Simulation summary

Crystal, Space group, Case, Method, Remark, Result
reaction Ru(cymene)(chd)* → Ru(cymene)* + chd* on Ru(0001) precovered with 5.7 CO per nm², -, "1.59 nm² cell, chd: 1,3-cyclohexadiene, cymene: p-cymene", RPBE//rev-vdW-DF2, "the barrier may be too high, as the path starts above the reactants' lowest state; the path may rise further; any barrier to entering the layer is left out; only an estimate, as no saddle converged", ETS relative to the gas-phase reactant 3.62 eV
substrate-free film of 10 cation planes cut parallel to (110) from a halite-type ZnO crystal (Fm-3m), -, "2×2 cell, with 5 H2O taken up on each face per 51 Å² cell", one-shot HSE06 on r2SCAN+rVV10 orbitals and geometries, the same calculation in r2SCAN+rVV10 missed its lab check, "E_surf (mean of both faces, relative to the crystal and free H2O at 0 K) -0.38 J m⁻²; [E(slab + n H2O) − E(bare slab) − n E(H2O)]/n -1.291 eV"
Zn4SeS3, P-43m, "copper replacing zinc (Cu_{Zn}), an ordered alloy", G0W0@r2SCAN + r2SCAN relaxation energies, less sure for a partly filled d or f shell; the host's gap may be too narrow; not converged with the cell's size; not checked against measurements, E(0/−) - E_VBM 1.32 eV
H-covered 4H-SiC(0001) face (H:Si = 1:1 in the top layer) after 9.2 H per nm² are replaced by I, -, 0.98 nm² cell, r2SCAN+rVV10, "a rebuilt layer, which a real surface needn't reach; from a provisional projection; on the hexagonally stacked one of this polytype's two terraces", "initial mean ICOHP of intact Si–C backbonds, surface Si later bonded to 1 added I -7.02 eV; post-modification mean ICOHP of surviving back bonds to C at surface Si bonded to 1 added I -7.27 eV"
clean (001) surface of monoclinic ZrO2, -, "ordered monolayer of the alcohol C10H5F17O (R-OH → RO* + H*, R = 1H,1H,2H,2H-perfluorodecyl, H* on a surface anion), 1.86 molecules per nm², 1 per cell", rev-vdW-DF2, this kind of calculation missed its lab check; such changes were mostly too negative; the surface may rebuild to a lower form; the reference surface relaxed to a lower form, coating-induced work function change Δφ from the vacuum level shift under flat-band conditions -0.75 eV
amorphous In-Ga oxide (In:Ga = 1:5), -, "In atom (bonded to 6 O; 3.63 Å from the defect) at interstitial H (charge -1; as H on metal; nearest metals Ga at 1.6 Å, Ga at 2.3 Å, Ga at 2.4 Å, Ga at 2.8 Å and Ga at 3.0 Å)", r²SCAN, "not checked against measurements; a learned potential made the glass; usually not the lowest form at this charge; without the cell's charged background, about 0.2 eV higher per unit of positive charge; with the core hole its sign may differ", "ΔEB(In 1s, initial state) with respect to the pristine-film In average -0.20 eV; initial-state In 1s core-level binding energy shift relative to the same atom in the defect-free structure -0.06 eV"
cubic indium oxide, -, "complex formed by nitrogen replacing oxygen and gallium replacing indium (N_{O}–Ga_{In}), charge 0, spin 1/2, on the In site with 6 O at a mean 2.19 Å, about C1 symmetry, nucleus: N with 1 Ga at 2.00 Å and 3 In at 2.18 to 2.49 Å, part of the defect and with the most spin", HSE06, -, atomic p spin population ρp (PAW sphere) 0.533 electrons
Ge(111) whose top-layer Ge atoms each carry one Br, -, "etch step Cl2(g) → Cl (on a further Br) + Cl (on a further Ge), with the surface's Ge-Br parted, which frees BrCl (the first reaction of Cl2 near the Ge-Ge back bond of (*Ge)3GeBr), 1.25 nm² cell", r2SCAN+rVV10, not checked against measurements, adsorption energy before reaction (negative if bound) -0.18 eV; reaction energy relative to the separated reactants -0.50 eV
O substituting for N near the interface of Al2O3 on GaN(0001), -, "0.9 Å into the GaN from interface 1, the Ga face, (0001), of GaN against Al2O3", HISS, one site in one model; a metastable level in HSE06; the same calculation in HSE06 missed its lab check, Fermi level position above the GaN VBM where the stable charge state changes between 0 and -1 3.40 eV
IGZO (InGaZnO4), P2/m, "complex formed by a vacant gallium site and tin replacing gallium (Va_{Ga}–Sn_{Ga}), with its cations ordered, net spin 1 μB at charge -1 and 0 μB at charge -2", HSE06 + one-dimensional multiphonon theory, "one charge is never the lowest (negative U); the carrier changes its orbital on the way; such values missed their lab check badly, and real capture can be far faster", "σn (direct multiphonon, 300 K, q = -1) 8.1e-19 cm²; σn (direct multiphonon, 150 K, q = -1) 1.5e-19 cm²; σn (direct multiphonon, 450 K, q = -1) 1.8e-18 cm²; direct multiphonon electron capture coefficient at 300 K for the defect in charge state -1 1.9e-11 cm³/s; thermal activation energy of σn near 300 K, electron capture at q = -1 0.06 eV"
gaseous Fe(chd)(CO)3, -, "name: tricarbonyl(1,3-cyclohexadiene)iron", G0W0@ωB97X-D3(BJ)//ωB97X-D3(BJ), not checked against measurements, "binding energy of the occupied level numbered 1 from the HOMO, degenerate sets counted once 8.0 eV; binding energy of the occupied level numbered 2 from the HOMO, degenerate sets counted once 8.4 eV; binding energy of the occupied level numbered 3 from the HOMO, degenerate sets counted once 8.6 eV; binding energy of the occupied level numbered 4 from the HOMO, degenerate sets counted once 8.8 eV; binding energy of the occupied level numbered 5 from the HOMO, degenerate sets counted once 9.0 eV; binding energy of the occupied level numbered 6 from the HOMO, degenerate sets counted once 11.2 eV"
Ir in place of one Rh atom 1.8 Å below the Rh(100) surface, -, -, RPBE on rescaled rev-vdW-DF2 geometries, the same calculation in rev-vdW-DF2 missed its lab check on pure metals, E_f(Ir_Rh) with respect to solid Ir and Rh -0.10 eV; segregation energy relative to the equivalent site 3.7 Å below the surface (negative if this site is favored) -0.05 eV
monoclinic hafnium oxide, P2_1/c, "complex formed by zirconium replacing hafnium and scandium replacing hafnium (Zr_{Hf}–Sc_{Hf}), charge 0, spin 1/2, about C1 symmetry, nucleus: Zr with 7 O at 2.02 to 2.28 Å, part of the defect, 3.77 Å from the atom with the most spin", PBEsol on HSE06 geometries, -, quadrupolar coupling constant of ⁹¹Zr -22.9 MHz; site spin magnetisation (Voronoi-cell integration) -0.002 electrons
O vacancy with added S near the amorphous HfO2/amorphous In2O3 interface, -, 2.0 Å into the amorphous HfO2 from interface 1, HSE06, one site in one model; a metastable level; includes a wider rearrangement of the stack; this method missed its lab check, "ε(+6/+4) − E_VBM, a-In2O3 2.02 eV"
parallel bilayer of MgBr2 on GaSe midway between AbbA BcA and AbbA CaB stacking, -, "sites lettered from the bottom, anions in capitals, strained to a common lattice", HSE06-D3(BJ) on r2SCAN+rVV10 geometries, not checked against measurements, electrostatic potential step Δφ across the slab (vacuum above minus below) 78.6 mV
Zn2SnO4 (P4122) with Ti on 6.25% of the Zn sites (1.5×10²¹ cm⁻³), -, "periodic array of neutral dopants, site beside 6 O, at the undoped r2SCAN lattice, site symmetry 2, no spin-orbit coupling", TASK on r2SCAN geometries, not checked against measurements; one dopant per cell can't show mixed charge states, free electrons per dopant 1
the gas-phase protolysis WHCl4 + H2 → WH2Cl3 + HCl, -, -, transition-state theory with Eckart tunneling on ωB97M-V//ωB97X-D3(BJ) (ωB97X-V for some structures), this method missed its lab check on rates; strong spin-orbit coupling is left out, "log₁₀ reaction probability per collision (100 °C, high-pressure limit) -16.1; log₁₀ reaction probability per collision (200 °C, high-pressure limit) -13.4; log₁₀ reaction probability per collision (300 °C, high-pressure limit) -11.6; log₁₀ reaction probability per collision (400 °C, high-pressure limit) -10.4"
titanium disilicide (TiSi2), P6_222, "mode I cleavage on (0001), C40 structure, cut between atomic planes 2.19 Å apart, with Ti and Si outermost on both sides", RPBE on rescaled r2SCAN geometries, not checked against measurements, "work of cleavage into two relaxed (1×1) surfaces 3.27 J m⁻²; rigid decohesion energy (sum over both surfaces, no relaxation) 3.33 J m⁻²; critical stress σc for rigid cleavage, estimated at the r²SCAN peak-stress opening 28.9 GPa"
hydroxylated α-Al2O3(0001) surface (15.3 bridging OH nm⁻²), -, "reaction O-AlBr2* + H2O → O-AlBr(OH)* + HBr (co-reactant's ligand exchange; following O-H* + AlBr3 → O-AlBr2* + HBr; the grafted Al is bonded to one O and two OH of the surface), 1.37 nm² cell", HSE06-D3(BJ)//r2SCAN+rVV10, r2SCAN+rVV10 missed its lab check on barriers; a lower path may exist; other bonds change too; the saddle may be that of another motion, "maximum uphill energy along the full pathway through desorption, from any state to any later one 1.12 eV"
clean GaN(10-10) surface, -, "ordered monolayer of the carboxylic acid C13H26O2 (R-COOH → RCOO* + H*, R = dodecyl, H* on a surface anion)", optB88-vdW on rev-vdW-DF2 geometries, this kind of calculation missed its lab check, "packing density with the lowest energy per molecule among 2.43, 3.04 and 4.06 3.04 molecules/nm²"
reaction Al(C2H5)3* → Al(C2H5)2* + C2H5* on Al-terminated θ-CuAl2(001) precovered with 1.1 iPr-amd per nm², -, "1.83 nm² cell, iPr-amd: N,N'-diisopropylacetamidinate", r2SCAN+rVV10//rev-vdW-DF2, "the same calculation in rev-vdW-DF2 missed its lab check on clean surfaces' barriers; the surface itself rearranges; the layer rearranges into a higher form than its reference, and a lower one may exist; no saddle was found on the path", "top of the proposed energy profile, referenced to the adsorbed reactant 0.20 eV"
zircon-type hafnium silicate, -, "nickel replacing hafnium (Ni_{Hf}), in its lowest form at each charge", r²SCAN, not checked against measurements, "V_rel (q = -2, EF = VBM) 2.3 Å3; relaxation volume ΔV_rel of the -2 charge state, Fermi energy at the conduction band edge -5.6 Å3"
α-cristobalite SiO2(101) surface with 4.9 single silanol groups per nm², -, "Zr atom (in C6H17N3Zr; bonded to 3 N and C, and to 2 O of the surface) of the adsorbed product of the step O-Zr(NMe2)3* + O → O-Zr(NMe2)2(NMeCH2)* + OH (earlier: Zr(NMe2)4 binds at O-H and loses NMe2 as HNMe2), coverage 0.61 per nm²", r2SCAN ΔSCF on r2SCAN+rVV10 geometries, not checked against measurements; the product may have lower forms; less sure for a transition metal in a compound, CLS of Zr 3d5/2 relative to Zr coordinated to 4 N in Zr(NMe2)4 vapour 0.77 eV; initial-state part of the Zr 3d5/2 shift (relative to Zr bonded to 4 N in gaseous Zr(NMe2)4) 1.31 eV; final-state (screening) part of the Zr 3d5/2 shift (relative to Zr bonded to 4 N in gaseous Zr(NMe2)4) -0.54 eV
zinc-blende aluminum phosphide, F-43m, erbium replacing aluminum (Er_{Al}), HSE06, this charge state isn't settled, "shortest Er–P separation, defect charge +1 2.63 Å; displacement of Er from the lattice site in charge state +1 0.51 Å; shortest Er–P separation, defect charge 0 2.60 Å; displacement of Er from the lattice site in charge state 0 0.14 Å"
zirconium disulfide (ZrS2), P-3m1, "1T polytype, in shear on (0001) along [-1100], other stresses relaxed", optB88-vdW, "the indices depend on the axes' setting, which may be turned 180° about c from the usual one", true shear stress at a shear strain of 17.5% 0.76 GPa
monolayer MoSe2 with an adsorbed Nb_2 cluster, -, unreacted with the surface, HSE06+D3(BJ)//r2SCAN+rVV10, the same calculation in r2SCAN+rVV10 missed its lab check; rests on an intact structure that is metastable against reacting with the surface, heaped or upright minus flat-lying energy difference 0.65 eV
shorted metal-insulator-metal capacitor with WSi2(110) electrodes and a wurtzite AlN(0001) dielectric, -, "8 cation planes thick, tetragonal WSi2 strained to fit the film, abrupt single-domain model, polarized from bottom to top, with one N vacancy in the outermost layer at the top interface, one per 75 Å², neutral cell", RPBE on r2SCAN+rVV10 geometries, not checked against measurements; an electrode reconstructed, "vacancy formation energy E_f (N2 reference at 0 K, no correction) 2.53 eV"
dimolybdenum carbide (Mo2C), Pbcn, "cadmium diffusing by the vacancy mechanism, on Mo's site, paired with a vacancy of Mo, axes a < c < b", r²SCAN, -, Bader charge on Cd at the saddle point 0.43 e; magnetic moment of Cd at the transition state 0 Bohr magnetons; relaxation volume at the saddle point -3.3 Å3; shortest Cd-C interatomic distance at the saddle point 2.28 Å; shortest Cd-Mo interatomic distance at the saddle point 2.85 Å
amorphous GaZnO_x (Ga/Zn = 1/1), -, "Ga atom (with a share of the trapped electrons; neighbours O at 1.89, 1.90 and 1.97 Å; nearest metal Zn at 2.56 Å; 1.52 Å from the defect) at an O vacancy (charge 0; the missing O was bonded to 1 Ga and 2 Zn; nearest metals Ga at 1.5 Å, Zn at 1.8 Å, Zn at 2.1 Å, Ga at 2.8 Å and Ga at 3.3 Å)", r2SCAN ΔSCF, not checked against measurements; a learned potential made the glass, Ga 2p core-level binding energy shift relative to the Ga average in the defect-free film -0.29 eV
the aqueous cleavage of the Si-O bond of Si(OH)3-OAl(OH)2(H2O) (a cluster model of a silicate of Al) by acid hydrolysis with H3O⁺, -, "3 further explicit waters, etchant at 1 mol/L, associative path", ωB97M-V/SMD//B3LYP-D4, "this method missed its lab check; includes the metal's uptake of water; the metal may hold too few waters; forms with a further bridge, which can be much lower, were left out", "G(reactant complex) − G(separated reactants) at 25 °C -28.0 kJ/mol; free-energy difference at 25 °C (first intermediate, an adduct, minus separated reactants) 33.0 kJ/mol; ΔG of TS2 vs. separated reactants (H transfer, 25 °C) 41.6 kJ/mol; Gibbs free energy change from the separated reactants to the second intermediate, an adduct, at 25 °C 15.9 kJ/mol; Gibbs free energy of TS3 (Si-O bond cleavage) relative to the separated reactants at 25 °C 33.4 kJ/mol"
tetragonal-phase (P4mm) PbTiO3(001) with SrO-terminated SrRuO3(001) top and bottom contacts shorted together, -, "17 cation planes thick, ending in TiO2, cubic perovskite SrRuO3 strained to fit the film, abrupt single-domain model, with Nb in place of all the outermost cations at its top interface, polarized away from the top interface, planes counted from the interface that the polarization points away from", r2SCAN+rVV10, not checked against measurements, mean cation Bader charge q_Bader in cation plane 1 2.85 e; mean cation Bader charge q_Bader in cation plane 2 1.43 e; mean cation Bader charge q_Bader in cation plane 3 2.29 e; mean cation Bader charge q_Bader in cation plane 4 1.43 e; mean cation Bader charge q_Bader in cation plane 5 2.29 e; mean cation Bader charge q_Bader in cation plane 6 1.43 e
Sc/1H-MoSe2 free-standing monolayer with a four-Se vacancy cluster made of two adjacent empty columns (one Sc atom), -, -, RPBE on r2SCAN+rVV10 geometries, not checked against measurements; assumes that the spin changes freely; leaving the opening costs more, "permeation barrier across the sheet, referenced to the lowest-energy site 1.55 eV"